Calculated properties

| formula | system | theory | remark | XPS binding-energy shift of Si 2p from the same atom's defect-free value [eV] |
|---|---|---|---|---|
| SiO2 on Si(001) under 1.5% biaxial tension | Si atom (bonded to 1 H at 1.49 Å and 4 O at 1.69 to 1.75 Å; bonded to the added H; 4.3 Å into the amorphous SiO2 from the interface) at interstitial H (charge -1; 5.3 Å into the amorphous SiO2 from the interface) in a stack | HSE06 ΔSCF | atoms' shifts narrowly missed their lab check; one small model of the interface; the frozen core made Si's shifts 12% too large in test molecules | -2.39 |